Relaxed structures from a DFT study of interstitial Ag near the interface of amorphous Al2O3 on amorphous InGaZn4O7

They can include metastable forms and reference structures, such as a clean host or a free molecule. Learned potentials proposed many of the starting structures, and made any amorphous part.

A periodic cell (AgAl52Ga11In11O155Zn44, charge +1), relaxed in HSE06:
274
Lattice="11 0 0 0 11 0 0 0 25.5228" pbc="T T T"
Al 3.622 1.339 0.027
Zn 3.581 4.389 0.032
Zn 0.557 1.338 0.16
O 5.527 3.887 0.153
O 8.56 7.75 0.172
Al 10.694 4.586 0.324
Zn 2.263 6.952 0.326
Zn 10.523 7.902 0.405
Zn 5.095 8.633 0.36
Ga 6.65 0.494 0.487
In 7.571 5.82 0.647
O 7.004 9.724 0.57
O 3.206 8.829 0.76
Zn 8.616 2.304 1.397
O 2.996 5.607 1.419
O 6.016 7.194 1.42
O 3.966 1.845 1.689
O 10.429 1.556 1.804
O 7.764 3.991 2.047
O 6.873 1.355 2.093
O 10.865 4.474 2.106
O 0.859 7.599 2.091
In 7.741 8.443 2.103
In 5.72 3.186 2.237
Zn 4.461 6.517 2.369
Zn 1.354 5.7 2.548
O 8.68 6.594 2.576
Zn 2.362 8.881 2.579
Zn 10.676 10.894 2.747
O 9.524 9.349 2.948
Ga 3.059 0.95 3.033
O 1.667 10.674 3.017
Zn 0.322 2.792 3.141
O 4.857 4.855 3.282
Zn 10.461 7.664 3.505
In 8.917 4.813 3.637
O 3.781 7.902 3.615
O 6.952 9.569 3.633
Zn 6.291 0.631 3.834
O 2.164 2.422 3.785
O 4.381 10.986 3.856
O 5.537 2.524 4.326
O 1.924 5.452 4.437
Zn 5.283 8.924 4.414
In 3.412 3.851 4.596
Ga 8.636 9.994 4.589
O 10.191 3.4 4.67
O 10.266 0.148 4.762
Zn 5.762 5.659 4.806
O 0.908 8.383 4.855
Zn 1.052 10.341 5.026
O 9.921 6.321 5.058
Zn 2.584 7.293 5.055
O 7.664 0.422 5.332
O 7.572 4.981 5.3
O 6.331 7.323 5.519
In 0.352 4.827 5.736
Zn 4.213 0.369 5.752
O 8.89 8.636 5.828
Zn 9.398 1.508 5.937
Ga 8.11 6.857 5.901
In 6.412 3.152 6.145
O 4.602 4.622 6.053
O 2.346 0.148 6.208
O 5.11 9.669 6.212
In 10.74 7.962 6.566
O 1.736 3.544 6.661
O 3.2 7.678 6.849
Zn 6.637 10.772 6.873
O 5.332 1.407 6.993
Zn 1.467 1.614 7.012
O 8.169 2.447 7.146
Zn 5.218 7.983 7.128
O 0.486 6.156 7.429
Zn 2.69 9.545 7.486
O 10.658 1.404 7.603
O 0.727 9.312 7.692
O 8.595 6.871 7.784
Zn 4.596 5.038 7.95
O 6.154 3.938 8.145
Zn 2.236 6.77 8.247
Zn 4.18 1.201 8.546
Zn 9.679 2.839 8.54
Ga 1.894 3.792 8.511
O 5.63 6.684 8.504
O 6.9 9.834 8.506
Zn 7.253 5.492 8.602
Zn 0.016 10.794 8.674
Zn 6.968 2.301 8.781
O 2.493 2.09 8.886
O 3.766 10.319 8.903
Zn 10.189 5.717 8.974
O 3.043 5.078 9.085
In 8.266 8.48 9.172
O 8.699 4.48 9.347
O 0.303 3.973 9.384
O 9.493 10.075 9.767
O 5.647 1.382 9.928
O 2.477 7.645 9.908
Zn 5.687 10.328 9.958
O 8.549 2.013 10.074
Zn 5.266 7.132 10.33
O 10.451 7.09 10.318
O 1.148 10.946 10.285
In 2.889 9.578 10.714
Ga 8.536 0.337 10.787
O 7.426 7.476 10.785
In 2.126 1.64 10.992
O 4.892 8.891 11.042
Ga 8.381 3.647 11.099
Ga 1.13 7.219 11.062
Zn 3.396 5.011 11.268
Ga 5.365 2.417 11.422
O 6.576 3.817 11.357
Zn 0.348 4.347 11.355
Zn 10.795 9.946 11.407
O 3.653 3.098 11.478
O 7.167 10.446 11.562
O 9.553 4.887 11.832
O 4.915 6.005 11.841
Zn 9.047 7.01 11.822
O 3.469 0.268 11.861
O 1.637 5.692 12.045
O 1.256 8.804 11.977
O 0.684 2.615 12.149
O 9.706 0.393 12.245
Zn 6.455 8.671 12.164
Zn 6.475 5.255 12.731
O 9.583 8.702 12.749
O 8.434 2.618 12.926
O 5.592 1.628 13.176
Ga 10.17 2.008 13.168
Zn 8.428 10.133 13.255
Al 4.096 0.501 13.463
O 8.011 6.233 13.588
Zn 0.283 8.543 13.697
Zn 9.625 5.202 13.784
O 2.679 7.533 13.915
Al 1.85 5.998 14.045
Ag 4.797 6.864 14.04
O 6.562 8.44 14.096
Ga 7.098 2.396 14.163
Zn 1.56 2.648 14.17
Zn 4.304 3.217 14.153
O 2.707 4.403 14.233
O 0.097 6.616 14.199
O 3.172 1.628 14.34
O 0.175 1.209 14.421
O 10.537 3.697 14.424
O 6.189 4.062 14.356
O 4.287 9.967 14.379
O 7.285 10.788 14.642
O 1.316 9.692 14.901
Al 7.672 7.32 14.967
Al 2.9 8.902 14.956
Al 5.883 9.809 15.229
Al 0.376 0.01 15.604
O 7.817 1.953 15.838
O 9.141 7.76 15.889
O 4.303 5.699 15.995
O 1.673 5.918 15.959
Al 0.064 6.738 16.027
O 9.701 10.412 15.965
Al 8.152 0.255 16.084
Al 10.777 3.793 16.147
Al 5.898 4.777 16.075
O 4.607 3.268 16.197
Al 2.885 4.459 16.152
O 6.748 6.431 16.161
O 1.492 3.222 16.277
O 5.387 0.196 16.561
O 10.075 5.402 16.611
O 3.218 8.342 16.601
O 6.457 8.946 16.683
O 7.385 4.215 17.023
Al 9.756 8.972 17
O 0.838 0.563 17.125
Al 4.857 1.799 17.141
O 0.354 8.199 17.064
O 9.85 2.912 17.292
Al 3.534 6.505 17.446
Al 1.619 1.994 17.568
Al 7.962 2.593 17.583
Al 8.59 5.351 17.606
O 7.753 0.039 17.792
Al 6.435 7.472 17.765
Al 1.938 8.635 17.825
O 3.291 1.518 17.941
O 3.057 4.755 17.924
Al 6.101 10.263 17.985
O 6.178 2.367 18.236
O 5.059 6.53 18.414
O 7.792 6.614 18.544
O 2.433 7.197 18.646
O 9.494 9.445 18.685
O 2.231 10.025 18.826
O 1.11 2.959 18.948
O 5.943 8.815 19.042
O 8.793 1.924 19.131
Al 10.21 3.083 19.137
O 9.174 4.586 19.153
O 5.105 0.143 19.328
Al 8.958 0.161 19.276
Al 3.343 0.326 19.25
Al 2.516 4.203 19.488
Al 5.745 3.119 19.748
O 3.948 3.127 20.101
O 6.462 4.712 20.076
O 1.143 5.3 20.083
Al 5.2 5.947 20.079
Al 10.007 8.52 20.08
Al 8.169 5.647 20.177
O 0.732 8.412 20.156
O 10.682 0.258 20.27
Al 2.027 6.965 20.345
Al 1.189 10.144 20.418
O 9.304 7.026 20.471
O 3.58 5.59 20.634
Al 5.041 8.658 20.563
O 7.761 10.806 20.573
O 2.455 0.414 20.782
Al 6.114 0.36 20.875
O 10.55 3.025 20.965
O 3.316 8.343 20.978
O 5.898 2.08 21.162
O 5.864 7.177 21.18
Al 0.589 4.358 21.431
Al 10.756 1.422 21.683
O 9.534 9.201 21.663
O 5.3 9.995 21.655
Al 4.239 2.643 21.849
O 2.208 3.758 22.048
O 8.382 5.562 22.037
O 1.845 6.639 22.141
Al 9.031 7.306 22.2
Al 8.408 10.488 22.241
O 0.954 10.082 22.358
O 9.243 1.127 22.532
Al 3.295 5.342 22.507
Al 2.356 0.319 22.575
Al 2.986 8.073 22.744
O 3.957 1.154 22.77
O 4.718 4.089 22.816
O 1.079 1.617 22.939
O 6.839 0.329 22.99
O 10.799 4.821 22.962
O 7.635 7.946 23.007
Al 5.98 7.226 23.077
O 4.22 6.833 23.155
Al 8.969 4.586 23.338
O 10.441 7.497 23.275
O 7.566 3.388 23.392
Al 10.62 9.315 23.366
Al 5.07 10.568 23.379
Al 7.9 1.668 23.539
O 3.262 9.849 23.48
Al 0.823 6.358 23.645
Al 1.658 3.268 23.772
O 8.966 9.948 23.905
Al 6.051 4.223 23.989
O 2.291 5.096 24.086
O 5.758 8.871 24.082
O 6.537 5.886 24.208
O 1.939 7.874 24.207
Al 7.702 8.888 24.553
O 3.018 2.735 24.767
Al 2.122 9.571 24.993
O 5.051 0.407 25.074
O 0.396 3.167 25.085
O 9.081 4.744 25.118
O 0.302 9.541 25.078
O 8.013 1.478 25.26
O 0.354 6.152 25.414
O 2.179 0.314 25.504

A periodic cell (AgAl52Ga11In11O155Zn44, charge +1), relaxed in HSE06:
274
Lattice="11 0 0 0 11 0 0 0 25.5228" pbc="T T T"
Zn 3.555 4.349 0.026
Zn 0.579 1.333 0.14
O 5.507 3.849 0.168
O 8.582 7.738 0.176
Al 10.706 4.559 0.319
Zn 2.25 6.96 0.375
Zn 10.533 7.874 0.426
Zn 5.109 8.629 0.384
Ga 6.662 0.478 0.502
O 7.027 9.711 0.569
In 7.6 5.814 0.681
O 3.217 8.828 0.768
Zn 8.631 2.296 1.389
O 3.003 5.578 1.408
O 6.028 7.191 1.423
O 3.953 1.851 1.656
O 10.45 1.55 1.782
O 6.883 1.35 2.098
O 7.779 3.967 2.052
O 10.877 4.448 2.103
O 0.889 7.576 2.095
In 7.76 8.435 2.107
In 5.73 3.177 2.24
Zn 4.469 6.502 2.351
Zn 1.367 5.667 2.551
O 8.668 6.57 2.551
Zn 2.381 8.888 2.59
Zn 10.694 10.88 2.714
O 9.551 9.338 2.93
Ga 3.07 0.955 3.014
O 1.679 10.681 2.992
Zn 0.338 2.766 3.143
O 4.884 4.857 3.276
Zn 10.502 7.678 3.522
In 8.951 4.8 3.625
O 3.808 7.9 3.591
O 6.975 9.587 3.615
Zn 6.312 0.631 3.843
O 2.184 2.426 3.779
O 4.397 10.997 3.825
O 5.532 2.524 4.334
O 1.963 5.444 4.426
Zn 5.301 8.934 4.398
In 3.454 3.841 4.589
Ga 8.653 10.011 4.571
O 10.278 0.169 4.73
O 10.221 3.382 4.679
Zn 5.778 5.7 4.79
O 0.942 8.409 4.847
O 9.964 6.306 4.997
Zn 2.608 7.293 5.027
Zn 1.061 10.374 5.022
O 7.679 0.42 5.343
O 7.59 4.991 5.262
O 6.368 7.354 5.501
Zn 4.254 0.447 5.718
In 0.393 4.826 5.721
O 8.937 8.634 5.767
Zn 9.425 1.532 5.908
Ga 8.145 6.856 5.859
O 4.641 4.634 6.038
In 6.44 3.208 6.145
O 2.381 0.206 6.165
O 5.115 9.725 6.167
In 10.767 7.993 6.562
O 1.782 3.564 6.685
O 3.236 7.716 6.796
Zn 6.637 10.795 6.898
O 5.355 1.454 7
Zn 1.508 1.64 7.025
O 8.193 2.45 7.12
Zn 5.281 8.086 7.144
O 0.543 6.187 7.371
Zn 2.732 9.573 7.38
O 10.694 1.438 7.603
O 0.748 9.404 7.636
O 8.699 6.889 7.695
Zn 4.664 5.097 7.915
O 6.24 4.035 8.156
Zn 2.298 6.791 8.181
Zn 9.717 2.851 8.52
Ga 1.949 3.804 8.537
O 5.58 6.748 8.47
O 6.825 9.726 8.482
Zn 4.199 1.202 8.564
Zn 7.002 2.343 8.724
Zn 7.292 5.64 8.725
Zn 0.056 10.841 8.698
O 3.808 10.303 8.827
Zn 10.221 5.746 8.873
O 2.519 2.107 8.953
O 3.096 5.128 9.056
In 8.337 8.492 9.104
O 8.768 4.47 9.258
O 0.364 4.063 9.394
O 9.499 10.109 9.731
O 2.335 7.716 9.821
O 5.705 1.448 9.868
O 8.578 2.051 10.102
Zn 5.657 10.274 10.053
O 10.371 7.127 10.228
Zn 5.535 7.259 10.33
O 1.138 0.014 10.362
O 7.515 7.078 10.374
In 2.806 9.624 10.569
Ga 8.484 0.339 10.747
Ga 8.386 3.742 10.977
Ga 1.014 7.296 10.979
In 2.172 1.722 11.13
Zn 3.468 5.178 11.079
O 4.726 8.825 11.103
Ga 5.391 2.508 11.313
O 3.721 3.275 11.425
O 6.606 3.904 11.376
Zn 0.327 4.424 11.352
Zn 10.758 9.969 11.43
O 7.076 10.458 11.398
O 3.686 0.308 11.551
Zn 8.918 6.924 11.737
O 9.518 4.943 11.816
O 4.897 6.176 11.938
O 1.673 5.8 11.975
O 1.14 8.782 12.025
O 0.533 2.65 12.077
O 9.597 0.294 12.233
O 9.302 8.56 12.732
Zn 6.347 5.261 12.802
Zn 4.783 7.99 12.841
Ga 10.098 1.844 13.016
Zn 7.771 9.711 13.032
O 5.561 1.72 13.115
O 8.489 2.78 13.076
Al 4.078 0.618 13.212
O 2.837 1.749 13.584
O 7.887 6.17 13.637
Zn 9.23 4.818 13.762
Al 2.058 6.161 13.772
O 3.045 7.683 13.806
Zn 10.914 8.52 13.751
Zn 4.166 3.246 13.96
Zn 1.37 2.88 14.137
O 6.327 8.432 14.072
Ga 7.059 2.34 14.172
O 4.192 10.176 14.224
O 2.729 4.582 14.266
O 6.177 4.016 14.431
O 10.942 1.481 14.541
O 10.742 4.105 14.501
O 0.561 6.831 14.454
O 1.095 9.869 14.59
O 7.171 10.758 14.62
Al 2.703 9.21 14.735
Al 7.593 7.401 14.908
Al 5.718 9.89 15.252
Al 0.28 0.128 15.529
Ag 4.519 7.357 15.609
O 7.779 1.902 15.847
O 8.967 7.935 15.834
O 4.154 2.822 15.897
Al 8.095 0.184 16.047
Al 6.172 4.843 16.043
O 9.693 10.467 16.006
Al 10.819 3.885 16.204
Al 2.99 4.251 16.195
O 6.719 6.516 16.153
Al 0.546 6.674 16.214
O 1.476 3.23 16.316
O 4.503 5.277 16.317
O 2.123 5.95 16.408
O 3.042 8.909 16.397
O 5.311 0.172 16.579
O 6.246 8.92 16.696
O 10.317 5.539 16.794
O 7.598 4.282 16.947
O 0.951 0.539 17.016
Al 9.789 8.963 16.954
Al 4.752 1.756 17.11
O 0.412 8.234 17.069
O 9.854 2.987 17.295
Al 7.995 2.608 17.519
Al 1.63 1.975 17.602
Al 8.787 5.377 17.691
Al 3.484 6.063 17.742
Al 6.427 7.457 17.832
Al 2.019 8.727 17.789
O 7.702 10.946 17.77
Al 6.047 10.231 17.997
O 3.278 1.501 18.056
O 6.114 2.487 18.091
O 3.135 4.383 18.137
O 5.068 6.479 18.525
O 7.812 6.576 18.549
O 2.543 7.265 18.63
O 9.527 9.412 18.667
O 2.241 10.033 18.909
O 8.777 1.868 19.048
O 1.058 2.841 19.029
O 5.979 8.79 19.088
Al 8.943 0.101 19.231
Al 10.199 3.028 19.165
O 9.202 4.557 19.229
Al 3.362 0.322 19.342
O 5.138 0.147 19.353
Al 5.747 3.054 19.715
Al 2.509 4.023 19.736
O 1.139 5.309 20.047
O 6.483 4.636 20.097
Al 10.021 8.49 20.074
O 3.993 2.977 20.244
Al 8.159 5.616 20.215
Al 5.232 5.868 20.168
O 0.746 8.389 20.183
O 10.691 0.247 20.28
Al 2.02 6.978 20.331
O 9.321 6.991 20.481
Al 1.191 10.132 20.461
Al 5.067 8.586 20.591
O 7.806 10.755 20.571
O 3.601 5.502 20.66
Al 6.169 0.287 20.893
O 2.471 0.385 20.856
O 10.486 3.03 20.999
O 3.349 8.283 20.994
O 6.044 2.027 21.14
O 5.904 7.116 21.22
Al 0.481 4.429 21.407
Al 10.77 1.421 21.685
O 9.554 9.163 21.663
O 5.332 9.934 21.664
Al 4.454 2.533 21.917
O 2.103 3.802 21.953
O 8.356 5.558 22.057
O 1.849 6.624 22.135
Al 9.046 7.299 22.21
Al 8.454 10.463 22.244
O 0.962 10.063 22.4
O 9.264 1.105 22.543
Al 3.279 5.297 22.5
Al 2.378 0.291 22.627
O 4.036 1.08 22.801
O 4.736 4.032 22.842
Al 3.007 8.022 22.758
O 1.105 1.608 22.928
O 6.866 0.287 22.985
O 10.753 4.851 22.967
O 7.65 7.928 23.026
Al 6.001 7.189 23.115
O 4.237 6.773 23.164
O 10.454 7.483 23.294
O 7.561 3.362 23.409
Al 8.943 4.584 23.362
Al 10.642 9.29 23.396
Al 5.096 10.507 23.394
Al 7.916 1.641 23.54
O 3.286 9.797 23.483
Al 1.654 3.25 23.716
Al 0.832 6.34 23.654
O 8.995 9.929 23.912
Al 6.058 4.199 24.032
O 2.279 5.045 24.054
O 5.767 8.831 24.1
O 6.564 5.855 24.241
O 1.961 7.832 24.221
Al 7.727 8.874 24.564
O 3.029 2.706 24.705
Al 2.139 9.54 24.991
O 5.068 0.366 25.089
O 0.407 3.154 25.053
O 9.084 4.716 25.139
O 0.324 9.504 25.106
O 8.023 1.454 25.262
O 2.192 0.303 25.43
O 0.369 6.126 25.422
Al 3.64 1.326 25.518

A periodic cell (AgAl52Ga11In11O155Zn44, net moment 1 μB), relaxed in HSE06:
274
Lattice="11 0 0 0 11 0 0 0 25.5228" pbc="T T T"
Al 3.615 1.339 0.017
Zn 3.569 4.393 0.036
O 5.512 3.883 0.143
Zn 0.552 1.342 0.172
O 8.554 7.749 0.164
Al 10.684 4.58 0.325
Zn 2.223 6.976 0.369
Zn 10.507 7.897 0.424
Zn 5.086 8.625 0.363
Ga 6.637 0.487 0.489
O 6.997 9.719 0.566
In 7.562 5.809 0.662
O 3.197 8.844 0.759
Zn 8.603 2.29 1.407
O 2.984 5.608 1.415
O 5.997 7.194 1.412
O 3.957 1.833 1.678
O 10.417 1.541 1.793
O 7.745 3.974 2.038
O 6.859 1.348 2.09
O 10.859 4.46 2.103
O 0.864 7.59 2.085
In 7.734 8.432 2.109
In 5.703 3.182 2.246
Zn 4.453 6.508 2.378
O 8.641 6.563 2.541
Zn 1.352 5.675 2.567
Zn 2.37 8.882 2.594
Zn 10.677 10.882 2.744
O 9.529 9.327 2.947
Ga 3.061 0.95 3.039
O 1.67 10.671 3.003
Zn 0.311 2.775 3.149
O 4.841 4.846 3.288
Zn 10.485 7.666 3.524
In 8.905 4.798 3.633
O 3.782 7.901 3.62
O 6.96 9.573 3.633
Zn 6.298 0.633 3.84
O 2.155 2.413 3.785
O 4.385 10.976 3.851
O 5.53 2.514 4.332
O 1.914 5.452 4.45
Zn 5.285 8.933 4.414
In 3.394 3.844 4.636
Ga 8.646 9.997 4.594
O 10.17 3.367 4.678
O 10.274 0.145 4.751
Zn 5.765 5.659 4.796
O 0.92 8.394 4.86
O 9.91 6.332 5.032
Zn 1.064 10.354 5.022
Zn 2.584 7.282 5.063
O 7.678 0.435 5.323
O 7.569 4.974 5.301
O 6.34 7.329 5.501
Zn 4.232 0.384 5.747
In 0.334 4.818 5.749
Zn 9.415 1.556 5.896
Ga 8.12 6.862 5.892
O 8.892 8.653 5.852
In 6.419 3.164 6.146
O 4.62 4.635 6.063
O 2.364 0.153 6.205
O 5.132 9.679 6.221
In 10.752 7.982 6.577
O 1.778 3.549 6.655
O 3.211 7.682 6.853
Zn 6.659 10.79 6.872
O 5.344 1.417 7
Zn 1.477 1.625 6.995
O 8.173 2.447 7.147
Zn 5.22 7.968 7.101
O 0.494 6.171 7.435
Zn 2.713 9.555 7.476
O 10.672 1.412 7.592
O 0.756 9.318 7.712
O 8.59 6.864 7.782
Zn 4.606 5.047 7.956
O 6.158 3.936 8.165
Zn 2.241 6.781 8.254
Zn 4.186 1.212 8.541
Zn 9.683 2.85 8.518
Ga 1.907 3.801 8.508
O 5.64 6.699 8.506
O 6.943 9.913 8.535
Zn 7.262 5.489 8.588
Zn 0.027 10.807 8.668
Zn 6.971 2.283 8.769
O 2.509 2.103 8.906
O 3.78 10.329 8.908
Zn 10.2 5.722 8.965
O 3.056 5.082 9.105
In 8.264 8.488 9.143
O 0.319 3.975 9.391
O 8.711 4.485 9.35
O 9.513 10.066 9.773
O 5.645 1.392 9.938
O 2.505 7.643 9.925
Zn 5.685 10.341 9.96
O 8.557 2.012 10.07
Zn 5.267 7.15 10.326
O 10.476 7.074 10.334
O 1.157 10.954 10.291
In 2.892 9.59 10.71
Ga 8.543 0.33 10.77
O 7.436 7.498 10.784
In 2.134 1.653 10.993
Ga 8.392 3.649 11.085
Ga 1.151 7.217 11.072
O 4.898 8.906 11.051
Zn 3.408 5.019 11.242
Ga 5.375 2.424 11.428
O 6.59 3.817 11.371
Zn 0.358 4.356 11.351
Zn 10.804 9.942 11.398
O 3.666 3.109 11.53
O 7.176 10.465 11.582
O 9.561 4.883 11.837
O 4.925 6.012 11.836
Zn 9.058 7.019 11.806
O 3.468 0.276 11.872
O 1.263 8.806 11.984
O 1.652 5.693 12.066
O 9.717 0.395 12.236
O 0.694 2.623 12.164
Zn 6.473 8.68 12.158
Zn 6.487 5.264 12.724
O 9.583 8.702 12.764
O 8.441 2.618 12.935
O 5.593 1.631 13.19
Ga 10.173 2.005 13.159
Zn 8.434 10.149 13.246
Al 4.095 0.507 13.471
O 8.018 6.237 13.589
Zn 0.284 8.544 13.698
Zn 9.634 5.209 13.778
O 2.685 7.538 13.926
Al 1.86 6.001 14.048
Ag 4.801 6.864 14.025
Zn 4.3 3.224 14.121
O 6.559 8.44 14.097
Ga 7.1 2.403 14.164
Zn 1.559 2.652 14.165
O 2.706 4.404 14.247
O 0.109 6.619 14.218
O 0.165 1.219 14.434
O 3.17 1.63 14.356
O 10.544 3.709 14.431
O 6.191 4.069 14.356
O 4.286 9.972 14.385
O 7.29 10.783 14.647
O 1.316 9.698 14.905
Al 7.675 7.324 14.963
Al 2.901 8.91 14.96
Al 5.886 9.807 15.224
Al 0.375 0.015 15.608
O 7.813 1.953 15.843
O 9.133 7.763 15.898
O 4.308 5.703 15.994
O 1.697 5.93 15.978
Al 0.084 6.735 16.04
O 9.703 10.417 15.974
Al 8.151 0.256 16.086
Al 10.778 3.795 16.15
Al 5.9 4.783 16.067
O 4.6 3.272 16.19
Al 2.9 4.448 16.154
O 6.751 6.435 16.16
O 1.492 3.226 16.285
O 5.384 0.2 16.563
O 10.088 5.408 16.627
O 3.217 8.35 16.606
O 6.445 8.948 16.685
O 7.386 4.22 17.018
Al 9.755 8.973 17.001
O 0.839 0.565 17.13
Al 4.853 1.803 17.133
O 0.355 8.204 17.068
O 9.848 2.915 17.293
Al 3.518 6.504 17.435
Al 1.618 1.997 17.571
Al 7.959 2.599 17.581
Al 8.588 5.36 17.603
O 7.75 0.034 17.793
Al 6.426 7.474 17.762
Al 1.938 8.64 17.829
O 3.29 1.52 17.942
O 3.062 4.749 17.928
Al 6.095 10.266 17.986
O 6.173 2.372 18.23
O 5.046 6.537 18.41
O 7.782 6.616 18.546
O 2.424 7.195 18.644
O 9.492 9.445 18.686
O 2.232 10.028 18.831
O 1.107 2.959 18.951
O 5.939 8.818 19.043
O 8.788 1.924 19.127
Al 10.205 3.085 19.136
O 9.164 4.587 19.151
O 5.104 0.147 19.333
Al 8.952 0.161 19.274
Al 3.343 0.331 19.256
Al 2.514 4.205 19.493
Al 5.738 3.116 19.745
O 3.943 3.12 20.1
O 6.452 4.71 20.069
O 1.134 5.302 20.079
Al 5.191 5.946 20.071
Al 10.004 8.521 20.081
Al 8.16 5.649 20.175
O 0.729 8.415 20.154
O 10.677 0.26 20.267
Al 2.023 6.965 20.344
Al 1.184 10.147 20.421
O 9.301 7.026 20.467
O 3.572 5.585 20.627
Al 5.037 8.653 20.562
O 7.758 10.804 20.571
O 2.45 0.414 20.785
Al 6.113 0.358 20.887
O 10.54 3.027 20.96
O 3.312 8.336 20.975
O 5.896 2.081 21.16
O 5.86 7.171 21.173
Al 0.58 4.36 21.429
Al 10.748 1.425 21.682
O 9.53 9.201 21.659
O 5.294 9.989 21.653
Al 4.235 2.64 21.848
O 2.201 3.757 22.035
O 8.373 5.563 22.031
O 1.84 6.639 22.137
Al 9.027 7.305 22.198
Al 8.404 10.485 22.24
O 0.945 10.085 22.359
O 9.235 1.127 22.529
Al 3.288 5.338 22.505
Al 2.348 0.32 22.582
Al 2.983 8.066 22.746
O 3.953 1.149 22.764
O 4.713 4.088 22.807
O 1.074 1.622 22.927
O 6.832 0.328 22.975
O 10.788 4.822 22.954
O 7.63 7.949 22.998
O 4.218 6.826 23.146
Al 5.978 7.221 23.076
Al 8.957 4.588 23.339
O 10.441 7.495 23.265
O 7.556 3.386 23.384
Al 10.615 9.311 23.371
Al 5.062 10.556 23.38
Al 7.891 1.667 23.538
O 3.257 9.84 23.47
Al 0.822 6.356 23.65
Al 1.652 3.269 23.768
O 8.96 9.946 23.901
Al 6.041 4.222 23.989
O 2.279 5.09 24.075
O 5.749 8.865 24.079
O 6.538 5.882 24.199
O 1.942 7.864 24.211
Al 7.697 8.884 24.555
O 3.018 2.737 24.755
Al 2.115 9.567 24.99
O 5.043 0.401 25.064
O 0.392 3.167 25.077
O 9.073 4.74 25.113
O 0.296 9.527 25.076
O 7.997 1.472 25.256
O 0.34 6.149 25.41
O 2.168 0.32 25.459
